First-principles data

## monoclinic Ga2O3, oxygen-site sulfur neighboring oxygen-site sulfur, charge +1, spin 1/2, on the O site with 3 Ga at a mean 1.91 Å and the O site with 3 Ga at a mean 1.91 Å, about Ci symmetry, nucleus: O with 3 Ga at 1.84 to 1.95 Å, 3.14 Å from the atom with the most spin, mean of 2 alike
r2SCAN on HSE06 geometries results
remark: this charge is never the stable one; in a test radical the isotropic part was over 25% off the all-electron value
isotropic ¹⁷O hyperfine coupling a: -7.61 MHz
axial ¹⁷O hyperfine coupling b (A∥ = a + 2b): -2.57 MHz

## zircon (ZrSiO4), silicon-site aluminum, charge 0, spin 1/2, about Cs symmetry, nucleus: O with 1 Si at 1.63 Å and 2 Zr at 2.13 to 2.31 Å, 2.8 Å from the atom with the most spin, mean of 2 alike
PBEsol on HSE06 geometries results
remark: a lower, rearranged state exists
isotropic ¹⁷O hyperfine coupling a: -2.44 MHz
axial ¹⁷O hyperfine coupling b (A∥ = a + 2b): -6.57 MHz
quadrupole coupling eQVzz/h of ¹⁷O: 2.23 MHz
net spin on the atom (in its Voronoi cell): 0.041 electrons

## monoclinic HfO2 in P2_1/c, hafnium-site lutetium neighboring oxygen-site carbon, charge 0, spin 1/2, on the O site with 3 Hf at a mean 2.08 Å, about C1 symmetry, nucleus: O with 1 C at 1.47 Å and 3 Hf at 2.21 to 2.22 Å, 1.47 Å from the atom with the most spin
DD-PBE0 on HSE06 geometries results
isotropic ¹⁷O hyperfine coupling a: -9.23 MHz
axial ¹⁷O hyperfine coupling b (A∥ = a + 2b): -11.2 MHz
quadrupole coupling eQVzz/h of ¹⁷O: -7.38 MHz
net spin on the atom (in its Voronoi cell): 0.068 electrons

## monoclinic ZrO2 in P2_1/c, zirconium-site tantalum neighboring oxygen-site chlorine, charge 0, spin 1, on the O site with 3 Zr at a mean 2.09 Å, about C1 symmetry, nucleus: O with 2 Zr at 2.05 to 2.08 Å and 1 Ta at 2.14 Å, 2.14 Å from the atom with the most spin
HSE06 results
isotropic ¹⁷O hyperfine coupling a: 2.63 MHz
axial ¹⁷O hyperfine coupling b (A∥ = a + 2b): 1.38 MHz
quadrupole coupling eQVzz/h of ¹⁷O: -2.08 MHz
field-gradient asymmetry η: 0.53
net spin on the atom (in its Voronoi cell): 0.067 electrons
net s spin on the atom (in its PAW sphere): -0.001 electrons

## α-quartz GeO2 in P3121, Hf on Ge's site next to N on O's site, charge +1, spin 1, about C1 symmetry, nucleus: O with 1 Ge at 1.73 Å and 1 Hf at 1.92 Å, 2.82 Å from the atom with the most spin
HSE06 results
isotropic ¹⁷O hyperfine coupling a: -4.65 MHz
axial ¹⁷O hyperfine coupling b (A∥ = a + 2b): -2.09 MHz
quadrupole coupling eQVzz/h of ¹⁷O: -4.88 MHz
field-gradient asymmetry η: 0.14
net spin on the atom (in its Voronoi cell): 0.023 electrons
net s spin on the atom (in its PAW sphere): 0.001 electrons

## cubic magnesium oxide (MgO) in Fm-3m, magnesium-site technetium, charge +3, spin 1, about D4h symmetry, nucleus: O with 6 Mg at 2.08 to 2.14 Å, 3.6 Å from the atom with the most spin, mean of 8 alike
PBEsol on HSE06 geometries results
isotropic ¹⁷O hyperfine coupling a: -0.52 MHz
axial ¹⁷O hyperfine coupling b (A∥ = a + 2b): 0.26 MHz
quadrupole coupling eQVzz/h of ¹⁷O: -0.21 MHz
net spin on the atom (in its Voronoi cell): 0.001 electrons

## monoclinic indium gallium zinc oxide (InGaZnO4) in P2/m, indium-site tungsten, Ga and Zn ordered in rows, charge +1, spin 1, on the In site with 6 O at a mean 2.19 Å, about C2h symmetry, nucleus: O with 1 Ga at 1.95 Å and 3 In at 2.20 to 2.24 Å, 3.99 Å from the atom with the most spin, mean of 2 alike
PBEsol on HSE06 geometries results
remark: sensitive to the k-mesh
isotropic ¹⁷O hyperfine coupling a: -9.09 MHz
axial ¹⁷O hyperfine coupling b (A∥ = a + 2b): 0.57 MHz
quadrupole coupling eQVzz/h of ¹⁷O: -1.65 MHz
net spin on the atom (in its Voronoi cell): 0.016 electrons

## theta-Al2O3 in C2/m, vacancy of O next to interstitial H, charge 0, spin 1/2, on the O site with 3 Al at a mean 1.79 Å, about Cs symmetry, nucleus: O with 4 Al at 1.80 to 1.99 Å, 1.8 Å from the atom with the most spin, mean of 2 alike
DD-PBE0 on HSE06 geometries results
remark: this charge is never the stable one
isotropic ¹⁷O hyperfine coupling a: -46.2 MHz
axial ¹⁷O hyperfine coupling b (A∥ = a + 2b): -5.38 MHz
quadrupole coupling eQVzz/h of ¹⁷O: -0.82 MHz
net spin on the atom (in its Voronoi cell): 0.041 electrons

## ordered Hf0.5Zr0.5O2 in Pc, hafnium-site tungsten neighboring oxygen-site fluorine, polar orthorhombic phase, Hf and Zr in alternate (001) planes, charge 0, spin 3/2, on the O site with 2 Hf and 1 Zr at a mean 2.11 Å, about C1 symmetry, nucleus: O with 2 Zr at 2.01 to 2.14 Å and 1 W at 2.06 Å, 2.06 Å from the atom with the most spin
HSE06 results
isotropic ¹⁷O hyperfine coupling a: -1.37 MHz
axial ¹⁷O hyperfine coupling b (A∥ = a + 2b): 2.12 MHz
net spin on the atom (in its Voronoi cell): 0.111 electrons
net p spin on the atom (in its PAW sphere): 0.022 electrons

## anatase TiO2 in I41/amd, Y on Ti's site next to interstitial H, charge +1, spin 1/2, about Cs symmetry, nucleus: O with 2 Ti at 2.13 Å and 1 Y at 2.34 Å, with the most spin
PBEsol on HSE06 geometries results
remark: a lower, rearranged state exists
isotropic ¹⁷O hyperfine coupling a: -26.4 MHz
axial ¹⁷O hyperfine coupling b (A∥ = a + 2b): -103 MHz
quadrupole coupling eQVzz/h of ¹⁷O: -10.9 MHz
net spin on the atom (in its Voronoi cell): 0.718 electrons

## wurtzite ZnO, zinc-site sodium neighboring zinc-site silver, charge -1, spin 1/2, about Cs symmetry, nucleus: O with 4 Zn at 1.96 to 1.98 Å, 4.9 Å from the atom with the most spin, mean of 2 alike
HSE06 results
remark: sensitive to the k-mesh
isotropic ¹⁷O hyperfine coupling a: -2.09 MHz
axial ¹⁷O hyperfine coupling b (A∥ = a + 2b): -1.46 MHz
quadrupole coupling eQVzz/h of ¹⁷O: 0.44 MHz
field-gradient asymmetry η: 0.47
net spin on the atom (in its Voronoi cell): 0.007 electrons
net p spin on the atom (in its PAW sphere): 0.007 electrons

## hafnon (HfSiO4), vacant oxygen site neighboring a silicon antisite on the hafnium site, charge -1, spin 1/2, about C1 symmetry, nucleus: O with 2 Si at 1.65 to 1.75 Å and 1 Hf at 2.35 Å, 1.75 Å from the atom with the most spin
PBEsol on HSE06 geometries results
isotropic ¹⁷O hyperfine coupling a: -74.2 MHz
axial ¹⁷O hyperfine coupling b (A∥ = a + 2b): -7.50 MHz
quadrupole coupling eQVzz/h of ¹⁷O: -4.67 MHz
net spin on the atom (in its Voronoi cell): 0.051 electrons

## alpha-quartz SiO2, silicon-site magnesium neighboring silicon-site hafnium, charge -1, spin 1/2, about C1 symmetry, nucleus: O with 1 Si at 1.58 Å and 1 Mg at 1.88 Å, 2.41 Å from the atom with the most spin
DD-PBE0 on HSE06 geometries results
remark: HSE06, which gave the structure, may spread the hole too far
isotropic ¹⁷O hyperfine coupling a: -43.5 MHz
axial ¹⁷O hyperfine coupling b (A∥ = a + 2b): -20.6 MHz
quadrupole coupling eQVzz/h of ¹⁷O: 1.80 MHz
net spin on the atom (in its Voronoi cell): 0.114 electrons

## C-type Y2O3, yttrium-site germanium neighboring yttrium-site germanium, charge -1, spin 1/2, on the Y site with 6 O at a mean 2.28 Å and the Y site with 6 O at a mean 2.28 Å, about C1 symmetry, nucleus: O with 3 Y at 2.17 to 2.21 Å, 2.75 Å from the atom with the most spin
HSE06 results
remark: this charge is never the stable one
isotropic ¹⁷O hyperfine coupling a: -15.7 MHz
axial ¹⁷O hyperfine coupling b (A∥ = a + 2b): -4.58 MHz
quadrupole coupling eQVzz/h of ¹⁷O: 0.89 MHz
field-gradient asymmetry η: 0.42
net spin on the atom (in its Voronoi cell): 0.033 electrons
net s spin on the atom (in its PAW sphere): 0.002 electrons

## A-La2O3, lanthanum-site vanadium, charge +1, spin 1/2, about Cs symmetry, nucleus: O with 1 V at 1.86 Å and 3 La at 2.56 to 2.62 Å, 1.86 Å from the atom with the most spin
DD-PBE0 on HSE06 geometries results
isotropic ¹⁷O hyperfine coupling a: -0.36 MHz
axial ¹⁷O hyperfine coupling b (A∥ = a + 2b): -9.40 MHz
quadrupole coupling eQVzz/h of ¹⁷O: -1.78 MHz
net spin on the atom (in its Voronoi cell): 0.043 electrons